{"formula": "amorphous indium gallium oxide with an atomic In:Ga ratio of 1:5", "case": "In atom (bonded to 5 O; 3.12 Å from the defect) at interstitial H (charge -1; as a hydroxyl; nearest metals Ga at 2.6 Å, Ga at 2.7 Å, Ga at 2.8 Å, Ga at 2.9 Å and Ga at 3.0 Å)", "xc": "LAK on r2SCAN geometries", "remark": "such values missed their lab check, which had only other elements; a learned potential made the glass; metals trap two of the electrons, and in HSE06 such forms are almost never as stable as charge +1; includes a lasting rearrangement of the glass", "¹¹⁵In quadrupolar coupling constant C_Q [MHz]": -149}